Computed values

Compound, Symmetry, Case, Method, Heat of formation [eV atom⁻¹]
Pd6Ag5Ga, "Immm, #71", -, r2SCAN, -0.21
BaSi(PO4)2, "C2/m, #12", -, r²SCAN+rVV10, -2.88
ordered Ga0.5Al0.5O, "R-3m, #166", -, r2SCAN, -2.41
Rb2InGe4As7, Amm2, -, r2SCAN, -0.10
Zn7Pt(O2)8, "P-1, #2", treated as non-magnetic, r2SCAN, -0.73
InSb3Te6, "P21/m, #11", -, r²SCAN+rVV10, -0.13
CsEuAsSe3, "P21/c, #14", -, r²SCAN+rVV10, -1.28
TiMoGe, Pnma, -, r2SCAN, -0.51
Dy3BiO3, "C2/m, #12", -, r2SCAN, -3.08
Cs2CrCl4, I4/mmm, -, r2SCAN, -1.96
EuO(NO3), "Aem2, #39", -, r²SCAN+rVV10, -1.60
Sm3Ni3Sb4, "I-43d, #220", -, r2SCAN, -0.89